Calculated properties

Crystal & System & Functional & Remark & Change in work function after coating, taken as the vacuum-level step with band bending neglected [eV] \\
\hline
pristine (0001) surface of hexagonal La2O3 & ordered monolayer of the sulfonic acid C4H10O3S (R-SO3H → RSO3* + H*, R = butyl, H* on a surface anion), Γ = 4.99 molecules nm⁻², 2/cell & optB88-vdW on rev-vdW-DF2 geometries & this kind of calculation missed its lab check; such changes were mostly too negative; includes a rearrangement of the surface & -0.78 \\